Simulation summary

Sr4As2O (I4/mmm), point defect F_O, at the allowed chemical potentials that minimize its formation energy by r²SCAN+rVV10 with HSE06 band edges (remark: further charges may be stable) → formation energy with the Fermi level at midgap -0.31 eV
CuGeSiP3 (Cm) by GW (G0W0@HSE06) → theoretical smallest direct band-gap energy Eg,dir 0.63 eV, QP weight at the VBM 0.77, QP weight at the CBM 0.79
OsRuSb4 (P2/m) by r2SCAN meta-GGA → Vzz(Os) 34.7 ×10²¹ V/m², EFG asymmetry parameter η at the Os site 0.64
double perovskite NbInSr2O6 (P2_1/c), p-type transport by HSE06 + spin-orbit coupling → (S²σ/τ)_max at T = 300 K 26 ×10¹⁰ W/(m K² s), (S²σ/τ)_max at T = 600 K 34 ×10¹⁰ W/(m K² s), (S²σ/τ)_max at T = 900 K 36 ×10¹⁰ W/(m K² s)
B-ditantalum pentoxide (C2/c), point defect Re_Ta by r²SCAN with HSE06 band edges → transition level ε(−/2−) measured from the VBM 4.24 eV, transition level ε(−/2−) measured down from the CBM 0.45 eV, transition level ε(2−/3−) measured from the VBM 4.43 eV, transition level ε(2−/3−) measured down from the CBM 0.26 eV
Al2AuAgO4 (P-6m2), electron transport by r²SCAN + spin-orbit coupling (remark: The undoped crystal's own electrons and holes change the coefficient by 10 μV/K or more up to 10¹⁸ per cm³ at 600 K and up to 10¹⁹ at 900 K, and the second set's often at heavier doping and lower temperature too. Those values hang on the gap, and on giving electrons and holes the same relaxation time. r2SCAN usually makes a gap too narrow. HSE06 gives these bands a gap of 1.36 eV) → S at carrier concentration 1e+21 cm⁻³ and T = 600 K -46 μV K⁻¹
InPtY4 (F-43m) by r2SCAN meta-GGA → Vzz(Pt) 40.2 ×10²¹ V/m², EFG asymmetry parameter η at the Pt site 0.00
GaMn (I4_1/amd) by r²SCAN + spin-orbit coupling → orbital moment μL of Mn for spins parallel to the c axis 0.012 μ_B, orbital moment μL of Ga for spins parallel to the c axis -0.003 μ_B, orbital magnetic moment of manganese with spins along the a axis 0.011 μ_B, orbital magnetic moment of gallium with spins along the a axis -0.001 μ_B
V2CrSr3O9 (P-3m1) by HSE06 hybrid DFT → magnitude of the largest Cr magnetic moment within atomic spheres 2.49 μ_B, magnitude of the largest V magnetic moment within atomic spheres 0.76 μ_B
CuMnS2 (P-4m2) by r²SCAN + spin-orbit coupling → orbital moment μL of Mn for spins parallel to the c axis 0.001 μ_B, orbital moment μL of S for spins parallel to the c axis -0.003 μ_B, orbital magnetic moment of manganese with spins along the a axis 0.002 μ_B, orbital magnetic moment of sulfur with spins along the a axis -0.002 μ_B
Re2NpBa3N8 (P-3m1) by r2SCAN meta-GGA → net magnetization 0.00 μB per atom
Au2MgGe (P2_1/m), recoil-free γ-ray resonance absorption by gold-197 by r2SCAN meta-GGA → Au quadrupole splitting 1.85 mm/s, Vzz(Au) 17.1 ×10²¹ V/m², EFG asymmetry parameter η at the Au site 0.35
GaAg2BO4 (I-4), point defect Ga_Ag, site 2a: 0 0 0 by r²SCAN with HSE06 band edges (remark: further charges may be stable) → transition level ε(+/0) measured from the VBM 2.04 eV
InCd2AgSe4 (I-42m) by GW (G0W0@r²SCAN) → theoretical smallest direct band-gap energy Eg,dir 1.42 eV, theoretical band gap with SOC 1.36 eV, theoretical direct band gap with SOC 1.36 eV
EuHBr (europium hydride bromide) (P4/nmm) by r²SCAN + spin-orbit coupling → orbital moment μL of Eu for spins parallel to the c axis -0.031 μ_B, orbital magnetic moment of europium with spins along the a axis -0.021 μ_B
Ir2Sr3Sb3 (Cmcm) by r²SCAN+rVV10 → Vzz(Ir) 14.3 ×10²¹ V/m², EFG asymmetry parameter η at the Ir site 0.04, modulus of the iridium nuclear quadrupole coupling e²Qq/h 281 MHz, highest nuclear quadrupole resonance frequency of iridium 141 MHz